Within PBE, Cd2STe (R-3m) is found to have a mean density of states in a window of roughly ±0.2 eV centred on EF of 0.255 states/eV per atom and a mean Fermi speed of 4.710 10⁵ m/s.